Simulation summary

[DFT-PBEsol] Y6Sc6In3SiN14 (Cm) (remark: doubtful: the moment doesn't fit the electron count, so bands are partly filled on this k-mesh): theoretical largest Eg near the Fermi energy = 0.225 eV, theoretical gap between the highest occupied and lowest unoccupied levels = 0.000 eV
[DFT-HSE06] B4PN3, sheet: electron affinity = 1.93 eV